DFT results

[SOGGA] Co4Rh (No. 166): magnetic moment = 1.47 μB/atom
[DFT-HSE06] (10-10) CoMnGe surface (No. 194), 10.4 Å thick: magnetic moment = 1.58 μB/atom
[DFT-PBEsol] Ba2NiB2O6 (C2/m), (010) surface, 7.9 Å film: magnetic moment = 0.18 μB/atom
[DFT-r2SCAN] Co2Pd5AuNi6 (C2): magnetic moment = 0.73 μB/atom
[DFT-HSE06] CoPt2Ni (Pmm2), (110) surface, 6.5 Å film (remark: doubtful: the cells may be in different spin or electronic states, so their differences needn't come from the stated change): magnetic moment = 1.02 μB/atom
[DFT-HSE06] AlNi2Tm2 (No. 71): magnetic moment = 0.80 μB/atom
[r2SCAN+SOC] SnErGe (No. 63): magnetic moment = 0.95 μB/atom
[DFT-r2SCAN] (100) orthorhombic gadolinium nickelate surface, 10.9 Å thick: magnetic moment = 1.60 μB/atom
[DFT-PBEsol] (001) Au6Pd2Cr surface (No. 12), 18.2 Å thick (remark: not the ground state): magnetic moment = 0.42 μB/atom
[DFT-PBEsol] (100) NiCs2Cl5 surface (No. 107), 18.0 Å thick: magnetic moment = 0.12 μB/atom
[DFT-HSE06] FeNbTa4 (No. 12): magnetic moment = 0.16 μB/atom
[DFT-HSE06] CeSb (Fm-3m), (110) surface, 11.1 Å film: magnetic moment = 0.51 μB/atom
[DFT-HSE06] (100) NiPtCoFe surface (No. 119), 5.5 Å thick (remark: doubtful: the cells may be in different spin or electronic states, so their differences needn't come from the stated change): magnetic moment = 1.68 μB/atom
[DFT-HSE06] Fe4ZrSiGe (No. 65): magnetic moment = 1.59 μB/atom
[DFT-HSE06] (111) beta-cobalt surface, 8.0 Å thick: magnetic moment = 1.89 μB/atom
[DFT-r2SCAN] Ni8WMo (No. 10): magnetic moment = 0.49 μB/atom
[DFT-PBEsol] VHfS2Te2, nanosheet: magnetic moment = 0.19 μB/atom
[DFT-r2SCAN] (110) Al2Fe3B2 surface (No. 65), 14.2 Å thick: magnetic moment = 0.53 μB/atom
[HISS] Ni6PtPd3 (No. 6) (remark: doubtful: the cells may be in different spin or electronic states, so their differences needn't come from the stated change): magnetic moment = 0.74 μB/atom
[DFT-PBEsol] Al4Co6Rh5Ag (No. 8): magnetic moment = 0.67 μB/atom
[DFT (LDA)] V2Sn3S10 (C2/m), sheet, 2 layers: magnetic moment = 0.12 μB/atom
[DFT-r2SCAN] Co2Pd (P-62m), (10-10) surface, 11.7 Å film: magnetic moment = 1.43 μB/atom
[HLE17] perovskite CrInO3 (remark: not the ground state): magnetic moment = 0.60 μB/atom
[optB88-vdW] RuCs2F2I3Br (No. 42): magnetic moment = 0.22 μB/atom
[DFT-HSE06] gadolinium vanadate (GdVO4) (No. 88), (001) facet, 11.3 Å thick: magnetic moment = 1.17 μB/atom
[BEEF-vdW] SmPdZn (P-62m): magnetic moment = 2.01 μB/atom
[DFT-r2SCAN] NpYSb2 (No. 123): magnetic moment = 0.99 μB/atom
[DFT-r2SCAN] MnSr2TeO6 (No. 87) (remark: not the ground state): magnetic moment = 0.50 μB/atom
[DFT-r2SCAN] Ni5Ag3 (Fmmm): magnetic moment = 0.35 μB/atom
[LDA+U] SmTl (Pm-3m): magnetic moment = 2.94 μB/atom
[DFT-HSE06] Co8Ni2Pt (C2/m) (remark: doubtful: the cells may be in different spin or electronic states, so their differences needn't come from the stated change): magnetic moment = 1.62 μB/atom
[DFT-PBEsol] Pt6CrV (No. 123): magnetic moment = 0.48 μB/atom